First-principles data

Calculations on the (101) surface of MgAl2 (I41/amd) (ending in Mg over Al, Mg and Al) with DFT-r2SCAN yield a Δz of surface Mg (positive away from the slab center) of -0.01 Å. Calculations on the (10-2) surface of Y4C7 (P21/c) (ending in C over YC, C and Y) with DFT-r2SCAN yield a Δz of surface C (positive away from the slab center) of -0.04 Å. Calculations on In$_{2}$Se$_{5}$ (4 0 $\bar{1}$) (C2/m, No. 12) (Se termination above Se and In) with r2SCAN+rVV10 yield a Δz of surface Se (positive away from the slab center) of 0.00 Å. Calculations on Y$_{2}$CaTe$_{2}$Se$_{2}$ (1 1 1) (P2/m, No. 10) (Se termination above CaY$_{2}$Te$_{2}$) with r2SCAN+rVV10 yield a Δz of surface Se (positive away from the slab center) of 0.33 Å. With DFT-r2SCAN, we obtain for MoN$_{2}$ (10$\bar{1}$2) (P6$_{3}$/mmc, No. 194) (MoN$_{2}$ termination above MoN$_{2}$) a Δz of surface Mo (positive away from the slab center) of -0.15 Å. Calculations on NiSO$_{4}$ (1 1 2) (Cmcm, No. 63) (O termination above O and O) with r2SCAN+U yield a Δz of surface O (positive away from the slab center) of 0.79 Å. Calculations on NiNa$_{2}$RbO$_{2}$ (1 0 1) (I4/mmm, No. 139) (a half layer of Rb termination above Na) with DFT-r2SCAN (remark: The ionisation energy lies outside the usual range, so it may be wrong) yield a Δz of surface Rb (positive away from the slab center) of 0.06 Å. Calculations on the (10-11) surface of VB3 (R-3m) (ending in B over B and B) with DFT-r2SCAN yield a Δz of surface B (positive away from the slab center) of -0.02 Å. Calculations on Gd$_{2}$Ba$_{3}$O$_{7}$ (1 0 1) (I4/mmm, No. 139) (a half layer of Ba termination above O) with DFT-r2SCAN yield a Δz of surface Ba (positive away from the slab center) of -0.38 Å. With DFT-r2SCAN, we obtain for Pd$_{3}$Na$_{2}$O$_{4}$ (0 1 3) (Immm, No. 71) (NaO termination above Pd) a Δz of surface Na (positive away from the slab center) of -0.08 Å and a Δz of surface O (positive away from the slab center) of -0.28 Å. Calculations on MgSrB$_{2}$O$_{5}$ (1 0 0) (P2$_{1}$/c, No. 14) (O termination above O and SrB) with DFT-r2SCAN yield a Δz of surface O (positive away from the slab center) of 0.03 Å. With DFT-r2SCAN, we obtain for the (100) surface of CoPd2Pt (P4mm) (ending in half a plane of PdPt over CoPd) a Δz of surface Pd (positive away from the slab center) of -0.14 Å and a Δz of surface Pt (positive away from the slab center) of -0.18 Å. Calculations on Ga$_{8}$Rh$_{3}$Y$_{3}$ (1 0 0) (Immm, No. 71) (Ga8Rh3Y3 termination above Ga8Rh3Y3) with DFT-r2SCAN yield a Δz of surface Ga (positive away from the slab center) of 0.19 Å. With DFT-r2SCAN, we obtain for the (3 1 0) surface plane of bodieite (Bi$_{2}$SO$_{10}$Te$_{2}$) (Bi termination above BiO) a Δz of surface Bi (positive away from the slab center) of -0.46 Å. With DFT-r2SCAN, we obtain for the (111) surface of WMo3 (Fm-3m) (ending in half a plane of Mo over Mo and W) a Δz of surface Mo (positive away from the slab center) of -0.33 Å. With DFT-r2SCAN, we obtain for Al$_{4}$Ti$_{2}$Y (1 0 1) (I4/mmm, No. 139) (2 Al termination above Ti) a Δz of surface Al (positive away from the slab center) of -0.10 Å. With DFT-r2SCAN, we obtain for Ba$_{3}$Sb$_{2}$O$_{6}$ (0 1 $\bar{1}$) (P$\bar{1}$, No. 2) (Ba termination above O) a Δz of surface Ba (positive away from the slab center) of -0.07 Å. Calculations on Ce$_{2}$NCl$_{3}$ (0 1 1) (Ibam, No. 72) (Ce termination above Cl) with r2SCAN+U yield a Δz of surface Ce (positive away from the slab center) of -0.53 Å. Calculations on PtMg$_{2}$Ca (0 1 1) (Pnma, No. 62) (CaMg termination above Pt) with DFT-r2SCAN yield a Δz of surface Mg (positive away from the slab center) of -0.14 Å and a Δz of surface Ca (positive away from the slab center) of -0.03 Å. Calculations on VS (21$\bar{3}$0) (P6$_{3}$/mmc, No. 194) (S termination above 2 V, S and S) with DFT-r2SCAN yield a Δz of surface S (positive away from the slab center) of -0.04 Å. With DFT-r2SCAN, we obtain for the (011) surface of Cu7Ag (Pmmm) (ending in half a plane of Cu over Cu, Cu, Cu and Ag) a Δz of surface Cu (positive away from the slab center) of -0.18 Å. Calculations on the (100) surface of Sc2IrPt (P4/mmm) (ending in half a plane of IrPt over 2 Sc) with DFT-r2SCAN yield a Δz of surface Ir (positive away from the slab center) of -0.39 Å and a Δz of surface Pt (positive away from the slab center) of -0.12 Å. With DFT-r2SCAN, we obtain for delafossite AgYbO$_{2}$ (01$\bar{1}$5) (a half layer of Ag termination above O) a Δz of surface Ag (positive away from the slab center) of -0.87 Å. Calculations on AuCu3-type Pd$_{3}$Y (1 1 0) (a half layer of Pd termination above YPd) with DFT-r2SCAN yield a Δz of surface Pd (positive away from the slab center) of -0.20 Å. Calculations on the (110) surface of Mg2Si (Fm-3m) (ending in half a plane of Mg2Si over Mg2Si) with DFT-r2SCAN yield a Δz of surface Mg (positive away from the slab center) of -0.12 Å and a Δz of surface Si (positive away from the slab center) of 0.02 Å. With DFT-r2SCAN, we obtain for the (0001) surface of BaGa2H2 (P-3m1) (ending in half a plane of Ba over H) a Δz of surface Ba (positive away from the slab center) of -0.47 Å. Calculations on Cu$_{4}$TlSe$_{3}$ (1 0 0) (P4/mmm, No. 123) (a half layer of Cu$_{2}$Se$_{2}$ termination above TlCu$_{2}$Se) with DFT-r2SCAN yield a Δz of surface Cu (positive away from the slab center) of -0.42 Å and a Δz of surface Se (positive away from the slab center) of 0.17 Å. With DFT-r2SCAN, we obtain for Sc$_{7}$C$_{5}$ (1 0 $\bar{2}$) (C2/m, No. 12) (C termination above C and Sc) a Δz of surface C (positive away from the slab center) of -1.93 Å. Calculations on Bi2Te3-type In$_{2}$Te$_{3}$ (10$\bar{1}$1) (R$\bar{3}$m, No. 166) (Te termination above In and Te) with r2SCAN+rVV10 yield a Δz of surface Te (positive away from the slab center) of 0.35 Å. With DFT-r2SCAN, we obtain for Mg$_{2}$AsN$_{3}$ (0 1 0) (Cmc2$_{1}$, No. 36) (N termination above Mg$_{2}$As) a Δz of surface N (positive away from the slab center) of -0.07 Å. With DFT-r2SCAN, we obtain for GaAgGeO$_{4}$ (1 0 0) (I$\bar{4}$, No. 82) (O termination above O and AgGaGe) a Δz of surface O (positive away from the slab center) of -0.08 Å. Calculations on the (110) surface of YPd2In (Fm-3m) (ending in YPd2In over YPd2In) with DFT-r2SCAN yield a Δz of surface Y (positive away from the slab center) of 0.08 Å, a Δz of surface Pd (positive away from the slab center) of -0.17 Å and a Δz of surface In (positive away from the slab center) of 0.01 Å.